ZrTi$_2$N [Cmmm] by DFT (PBEsol) => bulk modulus B$_0$ 149 GPa
LuPd$_2$Sn [Fm-3m], +1.5% shear strain between [001] and [110] by HSE06 hybrid DFT (remark: without LO-TO splitting) => highest optical phonon frequency at Γ 140 cm^-1